First-principles data

compound	theory	remark	result
cubic NbRuSb (100) on tetragonal AcOCl (001)	r2SCAN+rVV10	-	work of separation 1.08 J/m²; shortest distance across 2.63 Å; interface dipole 0.39 eV
rhombohedral RbLuO$_{2}$ (10$\bar{1}$1) deposited on rhombohedral TiNb$_{3}$O$_{6}$ (10$\bar{1}$1)	r2SCAN+rVV10 with HSE06 band edges	-	valence offset (film less substrate) -2.64 eV; conduction offset (film less substrate) 1.18 eV
WSeS on MoSe2	r2SCAN+rVV10 with HSE06 band edges	this method failed a lab check: barrier for holes	hole barrier from the lower sheet into the upper 0.264 eV
Fe (110)/Ti$_{2}$N (101) (anti-rutile type)	r2SCAN+rVV10	this method failed its lab check	work of separation 3.25 J/m²; work of adhesion (at most twice the metal's surface energy) 3.25 J/m²; contact angle 82 degrees
In0.625Al0.375P/In0.6875Ga0.3125P on In0.6875Ga0.3125P(110)	HSE06 with spin–orbit coupling	-	electron barrier from the first layer into the second -0.384 eV; hole barrier from the first layer into the second -0.199 eV; calculated first layer's gap 2.219 eV; calculated second layer's gap 1.636 eV
TiAl (101)/SrF$_{2}$ (111) (fluorite type)	r2SCAN+rVV10	-	spacing 2.01 Å
B2 NdHg (100) on tetragonal CaO$_{2}$ (001)	r2SCAN+rVV10	this method failed a lab check: work of separation	work of separation 9.45 J/m²
cubic MgS (100) deposited on rhombohedral NaLuS$_{2}$ (10$\bar{1}$4)	r2SCAN+rVV10 with HSE06 band edges	-	valence offset (film less substrate) -0.26 eV; conduction offset (film less substrate) 0.33 eV
orthorhombic perovskite YScO$_{3}$ (100) on orthorhombic GeSe (001)	r2SCAN+rVV10	-	work of separation 0.85 J/m²; shortest distance across 1.88 Å; interface dipole -0.22 eV
orthorhombic Sb$_{2}$Se$_{3}$ (100) on cubic IrP$_{3}$ (110)	r2SCAN+rVV10	-	work of separation 0.88 J/m²; shortest distance across 2.30 Å; interface dipole 0.43 eV
rhombohedral CaSnF$_{6}$ (01$\bar{1}$2) deposited on orthorhombic CsS (011)	r2SCAN+rVV10 with HSE06 band edges	-	valence offset (film less substrate) -6.58 eV; conduction offset (film less substrate) -1.31 eV
tetragonal Mo$_{5}$Si$_{3}$ (101) on tetragonal Sr$_{3}$SiO$_{5}$ (110)	r2SCAN+rVV10	-	shortest distance across 1.96 Å; interface dipole 2.69 eV
tetragonal BiOF (001) on monoclinic HfSe$_{3}$ (001)	r2SCAN+rVV10	-	work of separation 0.35 J/m²; shortest distance across 3.34 Å; interface dipole 0.29 eV
ZrSSe/Mo$_{0.25}$W$_{0.75}$Se$_{2}$ vdW heterojunction	HSE06 with r2SCAN's spin-orbit shift	-	calculated lower sheet's gap 1.741 eV; calculated upper sheet's gap 1.376 eV
3C-SiC (110) covered by Zr$_{2}$Pd	DFT-r2SCAN	-	interface energy 1.37 J/m²
Sb (0001)/V-terminated SrVO$_{3}$ (001) (cubic perovskite type)	r2SCAN+rVV10	-	work of separation 0.54 J/m²; work of adhesion (at most twice the metal's surface energy) 0.54 J/m²; contact angle 37 degrees; spacing 2.77 Å